{"formula": "alpha-quartz SiO2", "sg": "P3221", "case": "Mg on Si's site next to S on O's site, charge +1, spin 1/2, about C1 symmetry, nucleus: O with 1 Si at 1.59 Å and 1 Mg at 1.86 Å, 2.53 Å from the atom with the most spin", "xc": "HSE06 hybrid DFT", "remark": "this charge is never the stable one", "¹⁷O Fermi contact term [MHz]": -47.0, "electron–nuclear dipolar coupling constant T for ¹⁷O (A∥ = A_iso + 2T) [MHz]": -19.8, "¹⁷O CQ [MHz]": 2.55, "asymmetry parameter η": 0.62, "Voronoi spin population of the atom [electrons]": 0.120, "Ns↑ − Ns↓ in the atom's PAW sphere [electrons]": 0.006}
{"formula": "monoclinic HfO2", "sg": "P21/c", "case": "Ca–W defect pair (Ca_Hf–W_Hf), charge -1, spin 1/2, about C1 symmetry, nucleus: O with 1 W at 1.94 Å and 2 Hf at 2.14 to 2.16 Å, 1.94 Å from the atom with the most spin", "xc": "DD-PBE0 on HSE06 geometries", "¹⁷O Fermi contact term [MHz]": 3.18, "electron–nuclear dipolar coupling constant T for ¹⁷O (A∥ = A_iso + 2T) [MHz]": -5.15, "¹⁷O CQ [MHz]": -2.66, "Voronoi spin population of the atom [electrons]": 0.030}
{"formula": "clean Ir(111)", "case": "C atom (bonded to 3 H and Si; one of 2 alike) of intact adsorbed SiMe2Cl2, coverage 0.98 per nm²", "xc": "RPBE ΔSCF on r2SCAN+rVV10 geometries", "remark": "not checked against measurements; at best metastable, as a reacted form is lower", "core-level C 1s binding-energy shift (relative to C bonded to 3 H and Si in gaseous SiMe2Cl2, after adding the adsorbate-free surface's work function) [eV]": -1.14}
{"formula": "a-InGaZnO4 at a low density of 4.75 g/cm³", "case": "O atom (neighbours Ga at 1.85 Å (which has 4 O), In at 2.10 Å (6 O), In at 2.18 Å (3 O); 3.72 Å from the defect) at an O vacancy holding one H (charge 0; as H on metal; the missing O was bonded to 1 In, 1 Ga and 1 Zn; nearest metals In at 2.1 Å, Zn at 2.1 Å, Ga at 3.0 Å, Ga at 3.5 Å and Zn at 3.7 Å)", "xc": "HSE06 on r2SCAN geometries", "remark": "not checked against measurements; a learned potential made the glass; this form is never the stable one in HSE06", "one-third of the trace of the ¹⁷O hyperfine tensor [MHz]": -72.9, "smallest-magnitude principal component of the oxygen-17 hyperfine interaction [MHz]": -62.2, "intermediate-magnitude principal value of the ¹⁷O hyperfine tensor [MHz]": -62.7, "principal ¹⁷O HFCC (largest in magnitude) [MHz]": -93.8}